First-principles data

AcAlN₂ (P2₁2₁2₁, No. 19) by r2SCAN (remark: without LO-TO splitting) => maximum zone-center phonon frequency (no LO-TO splitting) 781 1/cm
VBO₄ (P3₁21, No. 152) by HSE06 => computed smallest direct gap 4.63 eV
VNiB₃ (Cmcm, No. 63) by r2SCAN => incompressibility 287 GPa
Zr₄Mo₃Re₃Tc₂ (P6̄m2, No. 187) by r2SCAN => net magnetization 0.00 Bohr magnetons per atom
Zn₄Zr₃TiN₈ (P3m1, No. 156) by DD-RSH-CAM with spin-orbit coupling => computed E_gap 3.01 eV
HfZrBr₈ (P2, No. 3) by r²SCAN+rVV10 => E_f -1.58 eV per atom
YIrH6 (P3221) by r2SCAN => E_f -0.53 eV per atom
Zn₃CoS₄ (P4̄3m, No. 215), temperature: 300 by Boltzmann equation in the hybrid HSE06 => avg. phonon linewidth/frequency (300 K, BTE, HSE06) 1.77 %, off-diagonal share of the lattice thermal conductivity at 300 K in an HSE06 BTE calculation 1.03 %